compound & symmetry & case & method & net p spin on the atom (in its PAW sphere) [electrons] \\
\hline
β-Ga2O3 & C2/m & Fe on Ga's site next to Mg on Ga's site, charge -1, spin 5/2, on the Ga site with 6 O at a mean 2.00 Å and the Ga site with 6 O at a mean 2.00 Å, about C1 symmetry, nucleus: O with 3 Ga at 1.85 to 2.09 Å and 1 Fe at 2.07 Å, 2.07 Å from the atom with the most spin & HSE06 & 0.064 \\
HZO & Pc, #7 & (V$_{\mathrm{O}}$ + W$_{\mathrm{Hf}}$) complex, polar orthorhombic phase, Hf and Zr in alternate (001) planes, charge +1, spin 1/2, on the O site with 2 Hf and 2 Zr at a mean 2.19 Å, about C1 symmetry, nucleus: O with 1 W at 2.03 Å, 1 Zr at 2.11 Å and 1 Hf at 2.12 Å, 2.03 Å from the atom with the most spin & HSE06 & -0.003 \\